First-principles data

Compound	System	Functional	Clamped-ion piezoelectric constant e33 [C/m²]	Internal-strain part of the piezoelectric constant e33 [C/m²]	Clamped-ion elastic constant C33 [GPa]
Hf0.5Zr0.5O2 (polar orthorhombic Pca2₁) doped with Ga on 6.25% of the cation sublattice and charge-balanced by vacancies on 1.56% of O sites	(111) film at +1% biaxial strain, one quasi-random Hf15Zr15Ga2O63 cell, single domain, axis 1 the long one and 3 along the polarization as counted from fluorite	r²SCAN+rVV10	0.57	-1.79	433
Zn-substituted wurtzite BeO (33.3% cation-site substitution)	stress-free, one quasi-random Be32Zn16O48 cell, single domain	r²SCAN+rVV10	-0.60	1.28	439
wurtzite ZnO with Li on 16.7% of the cation sites and Y on 16.7% of the cation sites	stress-free, one quasi-random Zn32Li8Y8O48 cell, single domain	r²SCAN+rVV10	-0.45	2.13	270
Pca2₁ Hf0.5Zr0.5O2 with 6.25% Sn on the cation sites	(001) film at 0% biaxial strain, one quasi-random Hf15Zr15Sn2O64 cell, single domain, axis 1 the long one and 3 along the polarization as counted from fluorite	r²SCAN+rVV10	0.62	-2.42	438